## tetragonal Pt$_2$Si (diplatinum silicide) [I4/mmm], partner: GaN(10-10)
PBEsol results
work of adhesion to the (10$\bar{1}$0) surface of GaN using the PBEsol functional: 1.69 J/m^2
ratio of work of adhesion to work of cohesion for the interface with GaN(10$\bar{1}$0) (DFT-PBEsol): 0.46
PBEsol-calculated interface energy on a GaN(10$\bar{1}$0) substrate: 1.93 J/m^2